Calculated properties

Formula  Space group  Case  Functional  Surface energy per unit area [J/m^2]
LaTiGe2  Cmcm, orthorhombic  (001) surface, thickness t = 8.3 Å  PBEsol  1.44